crystal & symmetry & case & theory & remark & result \\
\hline
Zn3O2Se & Imm2 & - & MACE-MPA-0 (machine-learned potential) & - & incompressibility 94 GPa \\
Sn3SiO8 & Cmmm & Pmmm order with 50% unlike pairs & rSCAN & doubtful: it includes the strain energy of another functional's geometry & formation enthalpy -2.05 eV atom⁻¹ \\